Calculated properties

rhombohedral In3Ga3Se8 (indium gallium selenide) [R-3m], neutral Ga antisite on the Se site (next to 1 Ga and 3 In), 28-atom cell; r2SCAN meta-GGA; mean outward relaxation of the nearest neighbours around the defect: -0.098 Å; maximum atomic displacement in the host lattice: 0.240 Å
monoclinic IrRuRh3Pt2 intermetallic [Cm]; PET-OMAD-S (machine-learned potential); vt (polycrystal): 3.206 km s⁻¹; Debye temperature from elastic constants: 441.0 K
trigonal YbAl2Si2 (ytterbium aluminum silicide) [P-3m1], (11-20) slab, 12.4 Å film; r2SCAN meta-GGA; surface formation energy: 1.13 J/m^2
orthorhombic CaCu2GaGe (calcium copper gallium germanide) [Imm2]; MACE-MPA-0 (machine-learned potential); mean atomic volume: 17.9 Å³ per atom
orthorhombic Cs2RbMnO4 (cesium rubidium manganese oxide) [Imm2]; GAM (remark: doubtful); hole eff. mass (directional harmonic avg.): 4.853 m0
YCuO3 [Pnma]; HSE12; theoretical Eg^dir: 2.236 eV
tetragonal Ca4Ni3Bi8 intermetallic [P-4m2], neutral vacancy on the Ni sublattice (site 3 of 3), 30-atom cell; DFT-LDA; N(E) within ~0.4 eV of EF: 0.628 states/eV per atom
orthorhombic VO2 (vanadium dioxide) [Cmcm], (010) slab, 10.4 Å film; DFT (PBEsol); total magnetic moment per atom: 0.33 μB/atom
monoclinic SrWO4 (strontium tungstate) [C2/c], Pt substitutional on W, 1 in 4; r2SCAN meta-GGA; substitution energy E_sub: 11.10 eV
monoclinic Mn2Fe3Co4Ni3 intermetallic [Cm], neutral Ni antisite on the Fe site (next to 5 Co, 6 Fe and 1 Ni), 36-atom cell; r2SCAN meta-GGA; N(E) within ~0.4 eV of EF: 0.785 states/eV per atom; spin polarization around the Fermi energy: -50.76 %; total spin magnetic moment of the cell: 68.42 μ_B; maximum spin magnetic moment on a single atom: 3.150 μ_B
monoclinic Ti5In6 intermetallic [C2/m]; DFT (PBEsol); N(E) within ~0.4 eV of EF: 0.866 states/eV per atom
orthorhombic Au2Cu4MgZn intermetallic [C222]; DFT-LDA; theoretical band gap Eg: 0.00 eV
trigonal InGa6AlN8 (indium gallium aluminum nitride) [P3m1], neutral vacancy on the N sublattice (site 3 of 8), 48-atom cell; r2SCAN meta-GGA; mean outward relaxation of the nearest neighbours around the defect: -0.053 Å; maximum atomic displacement in the host lattice: 0.055 Å
rhombohedral InAlSe2 (indium aluminum selenide) [R3m], (11-20) slab, 5.6 Å film; HSE06 hybrid DFT; E_vac − E_CBM: 3.86 eV
Cu2HgSiSeTe3 [Cm], Cd substituting for Hg, 1 in 4; optPBE-vdW (remark: doubtful: it includes the strain energy of another functional's geometry); substitution energy E_sub: -0.72 eV
monoclinic Hg2Mg3STe4 [Cm]; PET-MAD-S 1.6+D3(BJ) (machine-learned potential); mean atomic volume: 31.8 Å³ per atom
Ti5Ge3N [P63/mcm], neutral O interstitial, 36-atom cell; r2SCAN meta-GGA; N(E) within ~0.4 eV of EF: 0.495 states/eV per atom
TaNbVW intermetallic, (110) slab, about 11 Å thick; DFT (PBEsol); cell length a: 4.487 Å; b-axis lattice constant: 6.345 Å; ⟨dNN⟩: 2.690 Å; z_max − z_min of the atomic positions: 8.907 Å
monoclinic TaHfSe2Te2 [C2/m], two-dimensional crystal, 1 layer; optB88-vdW (remark: doubtful); work function: 4.89 eV
monoclinic Mn2TiS4 (manganese titanium sulfide) [C2/m], (110) slab, 9.4 Å film; HSE03; N(E) within ~0.2 eV of EF: 0.231 states/eV per atom; spin polarization around the Fermi energy: 92.37 %; maximum spin magnetic moment on a single atom: 4.093 μ_B
monoclinic CaMg2Zn9 intermetallic [C2/m], Hg substitutional on Zn (site 2 of 3), 1 in 27; r2SCAN meta-GGA; cell length a: 9.101 Å; b-axis lattice constant: 5.237 Å; unit-cell edge length c: 8.934 Å; average distance from the dopant site to its 6 nearest neighbors: 2.717 Å; relative variation of the volume per atom: 1.516 %
monoclinic Y4P4Te3Se [Cm]; r2SCAN meta-GGA; mean atomic volume: 24.1 Å³ per atom
trigonal Ca2PbI6 (calcium lead iodide) [P-31m], two-dimensional crystal, 3 layers; HSE06+D3; energy of cleavage: 0.12 J/m^2
monoclinic Ba4Bi2O (barium bismuth oxide) [P21/m], neutral Cu at an interstitial site, 28-atom cell, from the pure elements; HSE06 hybrid DFT (remark: doubtful: it includes the strain energy of another functional's geometry); ΔEf: 1.25 eV
Ta2W4GaB7 [C2]; PET-OMAD-S (machine-learned potential) (remark: doubtful: the cell and its end members may not have kept one structure); mixing energy relative to TaW2B4 and TaW2Ga4 in the Immm structure: 172.9 meV atom⁻¹
Li2CaBr4 [C2/m], S substituting for Br (3-fold site), 1 in 20; HSE06 hybrid DFT; cell length a: 13.88 Å; b-axis lattice constant: 4.303 Å; unit-cell edge length c: 7.092 Å; mean separation between the doped site and its nearest neighbour (NN): 2.412 Å; relative variation of the volume per atom: -0.131 %
orthorhombic Fe3O4 (iron(II,III) oxide) [Cmcm]; MS-B86bl; N(E) within ~0.4 eV of EF: 0.280 states/eV per atom; maximum spin magnetic moment on a single atom: 3.786 μ_B [experimental value: Fe3O4 (Fd-3m): ordered moment 4 μB (powder, for Fe, 298 K, A (tetrahedral) site, room temperature uncertain)]
C54 TiSi2 [Fddd], Bi substituting for Ti, 1 in 12; r2SCAN meta-GGA; cell length a: 4.794 Å; b-axis lattice constant: 8.374 Å; unit-cell edge length c: 8.702 Å; average distance from the dopant site to its 10 nearest neighbors: 2.932 Å; relative variation of the volume per atom: 4.294 %
monoclinic NbCsP2O8 [C2/m], neutral H at an interstitial site, 36-atom cell, from the pure elements; DFT (PBEsol); ΔEf: 0.62 eV
YTlGeBr6 [P312], (11-20) surface, 3.6 Å film; PET-OMat-S (machine-learned potential) (remark: doubtful: the cell's symmetry or starting geometry may have kept it from a lower structure); surface formation energy: 0.13 J/m^2
tetragonal WRu3Si2 (tungsten ruthenium silicide) [P4/mmm]; HSE06 hybrid DFT; heat of formation: -0.60 eV atom⁻¹
tetragonal CdO (cadmium oxide) [I4/m]; HISS; theoretical band gap Eg: 2.33 eV [experimental value: CdO (Fm-3m): optical gap 2.1 eV (mostly optical values, may exceed electronic gap)]